compound	system	theory	remark	result
Si(001)-2x1:H	reaction Si3H8(g) + H* → SiH3* + Si2H6(g) (exchange with a surface group; the molecule's Si atom gives one of its own H atoms to the leaving group, and takes the surface's) at a surface Si atom, in-plane supercell area 2.36 nm²	HSE06-D3(BJ)//r2SCAN+rVV10	not checked against measurements	adsorption energy of the reactant before it reacts (negative values mean binding) -0.66 eV; reaction energy ΔE, separated reactants → separated products -0.32 eV; energy of the adsorbed products relative to the separated reactants, before desorption -0.71 eV; desorption energy of the gaseous product 0.39 eV
alpha-cristobalite SiO2 (101) surface bearing 4.9 F per square nanometre	ligand transfer F* + SiCl3(CH3) → Cl* + SiFCl2(CH3), which hands Cl to a top Si atom (originally bonded to 3 O and 1 F), 1.63 nm² slab cell	rev-vdW-DF2//r2SCAN+rVV10	not checked against measurements	ΔE_ads before reaction (negative if bound) -0.31 eV; overall reaction energy, separated reactants to separated products 0.01 eV; ΔE from separated reactants to adsorbed products, prior to desorption -0.22 eV; product desorption energy 0.23 eV